bond-breaking step CH3CH(CH3)OH* → CH3CH(CH3)O* + hydrogen adatom on ruthenium (0001) with a preadsorbed PF3 density of 2.9 nm⁻², 1.02 nm² cell
functional: r2SCAN+rVV10//rev-vdW-DF2
remark: the same calculation in rev-vdW-DF2 missed its lab check on clean surfaces' barriers; any barrier to entering the layer is left out
saddle-point energy with respect to the gaseous reactant: -0.41 eV